crystal  symmetry  case  method  remark  result
indium gallium oxide (amorphous, 1 In per 2 Ga)  -  O atom (bonded to 3 Ga; 2.91 Å from the defect) at an O vacancy (charge 0; the missing O was bonded to 3 Ga; nearest metals Ga at 1.6 Å, Ga at 1.7 Å, Ga at 2.3 Å, Ga at 2.9 Å and Ga at 3.1 Å)  r²SCAN  such values missed their lab check; a learned potential made the glass  quadrupole coupling C_Q of ¹⁷O 5.85 MHz; field-gradient asymmetry η 0.25
WN  Pm-3m  V_W–Br complex, V_W-trapped Br, 3 W/7 N coordination, host N relaxed away from lattice sites, V_W formation counted, referenced to Br₂(g) and pure W  PBEsol on rescaled r²SCAN geometries  not checked against measurements  solution energy (without zero-point energy) 4.92 eV; solution energy (with zero-point energy from r2SCAN) 4.95 eV
ZnO  -  Sn(Zn)–Hᵢ, μ_tot(q = +3) = 0 μB, μ_tot(q = +2) = 1 μB, q = +3 in a metastable atomic configuration  HISS  one charge is never the lowest (negative U); the pair isn't bound at some charges; from an extrapolated curve; such values missed their lab check  relaxation energy (charge +2, from the geometry of charge +3) 1.09 eV
amorphous In-Ga-Zn oxide (In:Ga:Zn = 1:1:4)  -  O atom (bonded to 1 Ga and 3 Zn; 2.92 Å from the defect) at interstitial H (charge -1; as H on metal; nearest metals Zn at 1.6 Å, Ga at 2.2 Å, Ga at 2.6 Å, Ga at 3.0 Å and Zn at 3.1 Å)  r²SCAN  not checked against measurements; a learned potential made the glass; usually not the lowest form at this charge; includes a lasting rearrangement of the glass; without the cell's charged background, about 0.2 eV higher per unit of positive charge; with the core hole its sign may differ  initial-state O 1s binding-energy shift (relative to its element's mean in the defect-free film) -0.08 eV; initial-state O 1s binding-energy shift (relative to the same atom without the defect) -0.32 eV
sapphire (Al₂O₃)  -  Si(Al)–Zn(Al), charge -1, spin 1/2, about C1 symmetry, nucleus: O with 3 Al at 1.80 to 1.91 Å, 2.3 Å from the atom with the most spin  HSE  this charge is never the stable one  isotropic ¹⁷O hyperfine coupling a -97.1 MHz; axial ¹⁷O hyperfine coupling b (A∥ = a + 2b) -11.9 MHz; quadrupole coupling eQVzz/h of ¹⁷O 2.44 MHz; field-gradient asymmetry η 0.71; net spin on the atom (in its Voronoi cell) 0.086 electrons; net s spin on the atom (in its PAW sphere) 0.011 electrons
gaseous GaMe2(vinyl)  -  name: dimethyl(vinyl)gallium  binary-encounter-Bethe (BEB) theory on G0W0 levels//ωB97X-D3(BJ)  not checked against measurements  total electron-impact ionization cross section at 70 eV 15.1 Å²; total electron-impact ionization cross section at 100 eV 14.6 Å²; total electron-impact ionization cross section at 200 eV 11.7 Å²; total electron-impact ionization cross section at 500 eV 7.03 Å²; total electron-impact ionization cross section at 1000 eV 4.36 Å²
gaseous SeH(OSiMe3)  -  name: hydrido(trimethylsiloxo)selenium  binary-encounter-Bethe (BEB) theory on G0W0 levels//ωB97X-D3(BJ)  not checked against measurements  electron-impact ionization rate coefficient (Maxwellian electrons, kT = 2 eV) 5.3e-16 m³/s; electron-impact ionization rate coefficient (Maxwellian electrons, kT = 3 eV) 4.1e-15 m³/s; electron-impact ionization rate coefficient (Maxwellian electrons, kT = 5 eV) 2.7e-14 m³/s; electron-impact ionization rate coefficient (Maxwellian electrons, kT = 10 eV) 1.4e-13 m³/s
RhAl  Pm-3m  palladium diffusion by exchange with a vacancy, on the Rh sublattice, in a pair with one Rh vacancy  r²SCAN  -  Bader charge of Pd (at the transition state) -1.79 e; magnetic moment of Pd (at the transition state) 0 μB; relaxation volume (at the transition state) 4.3 Å³; shortest Pd-Al distance (at the transition state) 2.58 Å; shortest Pd-Rh distance (at the transition state) 2.95 Å
monoclinic ZrO₂  P2₁/c  Al(Zr)–Ta(Zr), charge +1, spin 1/2, about C1 symmetry, nucleus: Zr with 7 O at 2.04 to 2.31 Å, 2.31 Å from the atom with the most spin  HSE  a lower, rearranged state exists  quadrupole coupling eQVzz/h of ⁹¹Zr -37.2 MHz; field-gradient asymmetry η 0.04; net spin on the atom (in its Voronoi cell) -0.012 electrons; net s spin on the atom (in its PAW sphere) -0.002 electrons; net p spin on the atom (in its PAW sphere) -0.001 electrons; net d spin on the atom (in its PAW sphere) -0.008 electrons
N vacancy plus F close to the interface between HfO₂ and the (0001) face of GaN  -  1.5 Å deep in GaN, interface 1, Ga-face (0001) GaN/HfO₂  HISS  one site in one model; the defect moves or rebonds away from this site; includes a wider rearrangement of the stack; not checked against measurements  binding energy (positive if bound) relative to a free F atom (charge +2 before and after) 4.38 eV; binding energy (positive if bound) relative to a free F atom (charge +1 before and after) 2.83 eV; binding energy (positive if bound) relative to a free F atom (Fermi level at the VBM of GaN) 2.27 eV; binding energy (positive if bound) relative to a free F atom (Fermi level at mid-gap of GaN) 4.19 eV
metal-ferroelectric-metal stack of (001)-oriented P4mm BaTiO₃ and Pt(001) electrodes at zero bias  -  17 cation planes thick, ending in BaO, fcc Pt strained to fit the film, abrupt single-domain model, with La in place of all the outermost cations at its top interface, polarized away from the top interface, reached by spontaneous reversal from the opposite polarity  r²SCAN+rVV10  the same calculation in HSE06 missed its lab check  electron barrier (interface that the polarization points away from) 1.03 eV; electron barrier (interface that the polarization points toward) 1.20 eV; hole barrier (interface that the polarization points away from) 1.20 eV; hole barrier (interface that the polarization points toward) 1.03 eV
amorphous In-Zn oxide (In:Zn = 2:1)  -  O atom (bonded to 2 In and 2 Zn at 1.89 to 2.48 Å), defect-free, quenched sample 3  r²SCAN  such values missed their lab check; a learned potential made the glass  quadrupole coupling C_Q of ¹⁷O 1.78 MHz; field-gradient asymmetry η 0.64
amorphous CaMgSi₂O₆ with one added Mo atom  -  in charge state +3, mean value across supercells  r²SCAN  a learned potential made the glass  Bader charge of Mo (at the transition state of migration) 1.86 e; net spin moment (at the transition state of migration) 3 μB; distance from Mo to its nearest atom (at the transition state of migration) 2.05 Å; strain energy of the glass (at the transition state of migration) 6.37 eV
an O vacancy with added N near the interface of monoclinic HfO2(001) on amorphous SiO2  -  2.5 Å into the monoclinic HfO2 from interface 1  HISS  one site in one model; includes a wider rearrangement of the stack; not checked against measurements  binding energy (positive if bound) relative to a free N atom (Fermi level at the VBM of monoclinic HfO2) 5.28 eV
c-BN  -  Ni(B) defect, charge +1, spin 1, about Cs symmetry, nucleus: N with 3 B at 1.53 to 1.55 Å and 1 Ni at 1.77 Å, 1.77 Å from the atom with the most spin  HSE  -  principal ¹⁴N hyperfine value (smallest in size) 1.09 MHz; principal ¹⁴N hyperfine value (middle in size) 3.24 MHz; principal ¹⁴N hyperfine value (largest in size) 23.8 MHz; core-polarization part of the isotropic ¹⁴N hyperfine coupling -7.30 MHz
rutile SnO₂  P4₂/mnm  Au(Sn) defect, charge -1, spin 1, about D2h symmetry, nucleus: Sn with 6 O at 2.02 to 2.08 Å, 3.73 Å from the atom with the most spin, mean of 4 alike  r²SCAN on HSE06 geometries  the ground state is unsure; the isotropic part lacks core polarization  isotropic ¹¹⁹Sn hyperfine coupling a -87.9 MHz; axial ¹¹⁹Sn hyperfine coupling b (A∥ = a + 2b) -3.35 MHz